We ran r2SCAN+rVV10 on AgGaSnS<sub>4</sub> in I-4 and found that its K<sub>0</sub> is 41 GPa.

We ran hybrid DFT (HSE06) on Ti<sub>4</sub>GaAlN<sub>2</sub> in P-6m2 and found that its calculated E<sub>gap</sub> is 0.00 eV.